Computed values

With ωB97X-D3(BJ), we obtain for the transition state of the gas-phase protolysis TaCl5 + CH3C(O)OH → Ta(CH3C(O)O)Cl4 + HCl (singlet path) a Ta-Cl distance (breaking bond) of 2.82 Å, a Ta-Cl Mayer bond order (breaking bond) of 0.33, a H-O distance (breaking bond) of 4.04 Å, a H-O Mayer bond order (breaking bond) of 0.00, a Ta-O distance (forming bond) of 1.89 Å and a Ta-O Mayer bond order (forming bond) of 1.11.